Computed values

Compound	Symmetry	Case	Functional	Remark	Result
glassy InGaZnO4	-	O atom (bonded to 1 In and 2 Ga; 3.13 Å from the defect) at an O vacancy (charge 0; the missing O was bonded to 3 In and 1 Zn; nearest metals In at 1.3 Å, In at 2.1 Å, Zn at 2.2 Å, In at 2.9 Å and Ga at 3.0 Å)	DFT (r2SCAN)	such values missed their lab check; a learned potential made the glass	quadrupole coupling C_Q of ¹⁷O 5.63 MHz; field-gradient asymmetry η 0.51
amorphous SiO2 surface bearing 4.1 OH groups per nm²	-	full inhibitor layer of (dimethylamino)dimethyl(3,3,3-trifluoropropyl)silane (bound by SiMe2(C2H4CF3)(NMe2) + H* → SiC5H10F3* + C2H7N), 1.45 nm² periodic slab, molecular surface concentration 2.1 nm⁻²	r2SCAN+rVV10	one patch of a glass that a learned potential made; the slab has a lower form	highest occupied level of the slab (relative to vacuum) -7.45 eV; lowest unoccupied level of the slab (relative to vacuum) -1.72 eV
alpha-Al2O3	R-3c	Mg on Al's site next to a vacancy of O, charge 0, spin 1/2, about C1 symmetry, nucleus: Al with 5 O at 1.84 to 1.96 Å, with the most spin	hybrid DFT (HSE06)	-	quadrupole coupling eQVzz/h of ²⁷Al 5.80 MHz; field-gradient asymmetry η 0.35; net spin on the atom (in its Voronoi cell) 0.254 electrons; net s spin on the atom (in its PAW sphere) 0.022 electrons; net p spin on the atom (in its PAW sphere) 0.036 electrons; net d spin on the atom (in its PAW sphere) 0.012 electrons
reaction Ru(Me-amd)(CO)* → Ru(Me-amd)* + CO* on Ru(10-15)	-	Me-amd: N,N'-dimethylacetamidinate	r2SCAN+rVV10//rev-vdW-DF2	this method puts whole depositions too far uphill	reaction energy (each species adsorbed separately) -0.23 eV
a-Si3N4 surface bearing 4.3 NH2 groups and 4.3 NH groups per nm²	-	reaction [CH3O3S]* + HfCl4 → Cl* + [CH3O3S]HfCl3 at a full inhibitor layer of methanesulfonic acid (bound by MeSO3H + NH2* → CH3SO3* + NH3; 3.4 per nm²), 1.16 nm² supercell, gas pressure 10 Pa	transition-state theory on ωB97M-V//r2SCAN+rVV10	not checked against measurements; from a constrained structure, not a true saddle; its edge-sharing tetrahedra may be unusually reactive; one patch of a glass that a learned potential made; the slab has a lower form; with estimated vibrations	log10 of the net rate per site in s⁻¹, ignoring competing reactions (150 °C) -10.2; log10 of the net rate per site in s⁻¹, ignoring competing reactions (250 °C) -5.7; log10 of the net rate per site in s⁻¹, ignoring competing reactions (350 °C) -3.3
amorphous InGaZnO_x (In/Ga/Zn molar ratio 1/2/1)	-	Ga atom (bonded to 5 O; 3.93 Å from the defect) at interstitial H (charge +1; as a hydroxyl; nearest metals In at 2.5 Å, Ga at 2.5 Å, In at 2.6 Å, Ga at 3.0 Å and Ga at 3.0 Å)	DFT (r2SCAN)	such values missed their lab check; a learned potential made the glass; includes a lasting rearrangement of the glass	quadrupole coupling C_Q of ⁷¹Ga 10.0 MHz; field-gradient asymmetry η 0.53
NH2 on the Si/Ti-terminated C54 TiSi2(131) surface (a < b < c setting)	-	-	rev-vdW-DF2	-	net Bader charge on the adsorbate -0.72 e; work function change on adsorption (one adsorbate per 1.11 nm²) -0.37 eV; highest harmonic wavenumber of the adsorbate 3415 cm-1
H loss from Ta(NH)F3* to give TaNF3* and H* on the N-terminated (10-11) facet of epsilon-TaN	-	-	RPBE//rev-vdW-DF2	this method puts whole depositions too far uphill	reaction energy (each species adsorbed separately) -0.44 eV
amorphous HfO2 with 6.7 OH per nm²	-	N atom (in C8H25N4Zr; bonded to 2 C and Zr; one of 2 alike) of reacted Zr(NMe2)4 (turned into C8H25N4Zr (with H from the slab, on Hf and O)), coverage 0.84 per nm²	PBEsol ΔSCF on r2SCAN+rVV10 geometries	not checked against measurements; one small patch, and a learned potential made the glass; other products may be lower	core-level N 1s binding-energy shift (relative to N bonded to 2 C and Zr in gaseous Zr(NMe2)4) -0.46 eV
titanium-doped HfO2, monoclinic P21/c polymorph, 6.25% cation-site doping	-	on a (111) polar-phase template at 0% epitaxial strain, in its own energetically favored orientation, one Hf30Ti2O64 quasirandom configuration	r2SCAN+rVV10	the monoclinic phase is strongly distorted	volume per cation site 34.63 Å³; mean in-plane stress (positive if tensile) 2.3 GPa
bare Mo(110)	-	reaction Mo(NtBu)2(NMe2)2 → Mo(NtBu)2(NMe2)* + NMe2* (Mo(NtBu)2(NMe2)2 = bis(tert-butylimido)bis(dimethylamido)molybdenum), 1.54 nm² cell	r2SCAN+rVV10	not checked against measurements	reaction energy (from the separated reactants to the adsorbed products, with the surface annealed) -5.79 eV
In-Ga-O in the amorphous phase (In:Ga at. ratio 1:1)	-	O atom (bonded to 1 In and 2 Ga; to 2 In and 2 Ga without the defect; 2.98 Å from the defect) at interstitial H (charge -1; as H on metal; nearest metals In at 1.9 Å, In at 2.3 Å, In at 2.7 Å, In at 3.2 Å and Ga at 3.4 Å)	LAK on r2SCAN geometries	such values missed their lab check; a learned potential made the glass; usually not the lowest form at this charge	quadrupole coupling C_Q of ¹⁷O 3.78 MHz
the reaction SiH3I* → SiH3* + I* on Si-terminated NbSi2(10-12)	-	-	rev-vdW-DF2	this method missed its lab check; it probably has a faster way to split	activation barrier from the adsorbed reactant 0.18 eV; energy of the transition state relative to the gas-phase reactant -0.33 eV
Σ3 (11-1)/(-1-15)[1-10] asymmetric tilt grain boundary in fluorite NiSi2	-	-	LAK + Landauer transport	the same calculation in r2SCAN missed its lab check on pure metals' clean boundaries	specific resistance 3.58 fΩ m²; mean electron reflection probability (incident from the (11-1) grain) 66.8 %; mean electron reflection probability (incident from the (-1-15) grain) 63.9 %; Landauer conductance per area 0.1826 ×10¹⁵ S/m²
the aqueous cleavage of the Sn-O bond of Sn(OH)3-OSn(OH)3 (a cluster model of SnO2) by F⁻	-	3 further explicit waters, etchant at 1 mol/L, a path on which the metal first binds the new group	LC-ωPBE-D3(BJ)/SMD//B3LYP-D4	this method missed its lab check; includes the metal's uptake of water; the metal may hold too few waters; forms with a further bridge, which can be much lower, were left out	Gibbs energy of the reactant complex relative to the separated reactants (25 °C) -60.0 kJ/mol; Gibbs energy of the first transition state relative to the separated reactants (Sn-F forms and 2 H transfers, 25 °C) -20.3 kJ/mol; Gibbs energy of the intermediate relative to the separated reactants (with the bond whole and a new group other than water on the metal, 25 °C) -42.4 kJ/mol; Gibbs energy of the second transition state relative to the separated reactants (Sn-O breaks, 25 °C) -39.3 kJ/mol; Gibbs energy of the product complex relative to the separated reactants (25 °C) -68.4 kJ/mol
clean W(110) surface	-	one impact of a neutral 25 eV H atom, normal impact on a slab at 0 K, aimed 0.1 Å away from the topmost W, with a top W atom 0.10 Å off the incident axis and another W, 2.1 Å deep, 1.48 Å off it	r2SCAN molecular dynamics	one trajectory, not a mean; leaves out the loss to the electrons, which may be larger	kinetic energy of the atoms that stay (at the run's end, after 70 fs) 0.12 eV; gain in potential energy (at the run's end, after 70 fs) 0.37 eV; energy carried off by the damping that stands for the surrounding solid (at the run's end, after 70 fs) 0.00 eV
Cl-exchanged Si(100)-(2×1):H (one H per dimer atom) with 6.8 H per nm² converted to Cl	-	removal of one surface atom as SiCl(g), in-plane supercell area: 1.18 nm2	RPBE//r2SCAN+rVV10	not checked against measurements; an upper bound	removal energy (at the easiest site found, with any ligands taken from the surface) 5.04 eV
Sn-O bond breaking by HBr(aq) in SnO2 modeled as a Sn(OH)3-OSn(OH)3 cluster	-	with 3 extra waters treated explicitly, 1 mol L⁻¹ preassembled etchant, metal first coordinates the incoming group	ωB97M-V/SMD//B3LYP-D4	this method missed its lab check; includes the metal's uptake of water; the metal may hold too few waters; forms with a further bridge, which can be much lower, were left out	Gibbs energy of the reactant complex relative to the separated reactants (25 °C) -89.9 kJ/mol; Gibbs energy of the first transition state relative to the separated reactants (Sn-Br forms and H transfer, 25 °C) -69.5 kJ/mol; Gibbs energy of the intermediate relative to the separated reactants (with the bond whole and a new group other than water on the metal, 25 °C) -133.4 kJ/mol; Gibbs energy of the second transition state relative to the separated reactants (Sn-O breaks, 25 °C) -84.4 kJ/mol; Gibbs energy of the product complex relative to the separated reactants (25 °C) -87.2 kJ/mol